Within DFT (r2SCAN), PbTiO3 [R-3, rhombohedral] is found to have an E(VB) − E(VB−1) of 1.12 eV.

Within DFT (r2SCAN), K3ReO4 [I-42m, tetragonal] is found to have an E(VB) − E(VB−1) of 1.41 eV.

YZrO3 [C2] was studied in DFT (r2SCAN), where its E(VB) − E(VB−1) equals 0.01 eV.

Fr2KSbBr6 [Fm-3m, cubic] was studied in r2SCAN+rVV10, where its E(VB) − E(VB−1) equals 0.85 eV.

C9H13N5O5 [P21, monoclinic] was studied in r2SCAN+rVV10, where its E(VB) − E(VB−1) equals 0.00 eV.

Cd(SH)Cl [Pmn21, orthorhombic] was studied in DFT (r2SCAN), where its E(VB) − E(VB−1) equals 0.40 eV.

Within DFT (r2SCAN), Rb3Sr2BiO6 [C2/m] is found to have an E(VB) − E(VB−1) of 0.01 eV.

Within DFT (r2SCAN), Li6NI2F [Pmmn, orthorhombic] is found to have an E(VB) − E(VB−1) of 0.00 eV.